Pd5SnTe2 in I4/mmm, 2D sheet, number of layers: 1
functional: rVV10
electronic density of states near the Fermi level (within about 0.2 eV): 0.464 states/eV per atom

CoSb2O3Br2 in P-1, sheet, 2 layers
functional: rVV10
remark: not the ground state
net magnetic moment μ: 0.38 μ_B/atom

ScCuSnSe2Te in Cmcm, (110) surface plane, 11.3 Å thick film
functional: r²SCAN+SOC
electron affinity χ: 4.33 eV

AgAu5Sn4Sb4 in P-1
functional: PET-MAD-S 1.6 (machine-learned potential)
volume per atom: 24.5 Å³ per atom

Ca3Ag8Ga in Cm, V(Ag)^{×} defect (site 2 of 4), 36-atom supercell
functional: OFR2
electronic density of states near the Fermi level (within about 0.4 eV): 0.418 states/eV per atom

YSc2Pd3 in P4/mmm
functional: SevenNet-0 (machine-learned potential)
G_H: 15.82 GPa
VRH Young's modulus: 45.16 GPa
elastic tensor component C11: 110.9 GPa
elastic tensor component C12: 95.56 GPa
elastic tensor component C13: 97.42 GPa
elastic tensor component C33: 128.6 GPa

Sr4PBiO in I4mm, Sb(Bi) defect, 1 out of 5
functional: r2SCAN
unit cell dimension a: 4.889 angstrom
unit cell dimension c: 17.22 angstrom
average of the 9 shortest interatomic distances from the doping site: 3.503 angstrom
change in average atomic volume: -0.359 %

CsRb3Pd2H4 in Amm2
functional: N12
polycrystalline longitudinal sound velocity: 2.237 km s⁻¹
isotropic aggregate V_S: 1.240 km s⁻¹
Debye temperature (elastic): 141.1 K

SrZnOTe in P6_3mc, (11-20) surface plane, 10.4 Å thick film
functional: HISS
VBM depth below vacuum: 5.37 eV

Ti10Si7 in P-31m, Al substituting for Si (12-fold site), 1 in 14
functional: LDA
remark: doubtful: it includes the strain energy of another functional's geometry
ΔE_sub: 1.28 eV

TiNb3CN3 in Pm-3m, V(N)^{×} defect, vs. pure elements, 32 atoms/cell
functional: r2SCAN
ΔE_f: 1.99 eV

WVS2Se2 in P3m1, S(W)^{×} defect (next to 6 Se), 36-atom supercell
functional: r²SCAN+rVV10
electronic density of states near the Fermi level (within about 0.4 eV): 0.302 states/eV per atom
spin polarization near the Fermi level: -26.32 %
total spin moment m_s of the cell: 5.767 μ_B
largest atomic spin magnetic moment: 0.989 μ_B